{"compound": "triclinic VZn2BiO6", "space_group": "P-1", "method": "AMSET without the carriers' screening of phonons (r²SCAN's bands fitted to HSE06's, with spin-orbit coupling)", "ratio of POP to total scattering rate for electrons in the pristine crystal at T = 900 K [%]": 99, "AMSET peak σS² along the most favourable axis divided by σS² along the least favourable axis at equal n-type doping and 900 K": 4.4, "AMSET-calculated best-axis power factor (PF) at 900 K, maximized over electron concentration [μW/(cm K²)]": 2.6, "electrical conductivity σ calculated with AMSET for 10¹⁹ cm⁻³ electron doping at 900 K [S/cm]": 0.00, "electron mobility at n = 10¹⁹ cm⁻³ and 900 K (AMSET) [cm2/V·s]": 0.0}
{"compound": "rhombohedral ordered AlAs0.5P0.5", "space_group": "R3m", "method": "AMSET without the carriers' screening of phonons (r²SCAN's bands fitted to HSE06's, with spin-orbit coupling)", "μe (AMSET, 600 K) [cm2/V·s]": 120, "AMSET-calculated power factor (PF) at 600 K, maximised over electron concentration [μW/(cm K²)]": 24.5, "AMSET thermopower at n = 10¹⁹ cm⁻³ and T = 600 K [uV/K]": -341, "peak dimensionless figure of merit for electron carriers at 600 K with an assumed phonon thermal conductivity κph": 0.89, "μe (AMSET, 600 K, second-best axis) [cm2/V·s]": 121, "intrinsic electron–polar-phonon scattering rate at 600 K [per ps]": 39.0}
{"compound": "trigonal ordered Sn0.25Ge0.75O2(10-11) surface", "space_group": "P3221", "method": "r2SCAN", "valence band maximum below the vacuum level [eV]": 7.61}
{"compound": "orthorhombic Be2CdTe3", "space_group": "Cmc21", "method": "HSE06", "net magnetization [μ_B/atom]": 0.00}
{"compound": "hexagonal In2CaSb2(10-12) surface", "space_group": "P63/mmc", "method": "r²SCAN+rVV10", "surface energy σ [J/m^2]": 0.72}
{"compound": "orthorhombic GaZnON", "space_group": "Pmc21", "method": "r2SCAN", "bulk elastic modulus [GPa]": 160}
{"compound": "CaTe3O8", "space_group": "C2/c", "method": "HSE06, with r²SCAN's spin-orbit correction", "theoretical energy gap of the photodiode's absorbing layer [eV]": 3.66}
{"compound": "orthorhombic Cu2SrSiSe4", "space_group": "I222", "method": "HSE06", "formation enthalpy [eV per atom]": -0.88}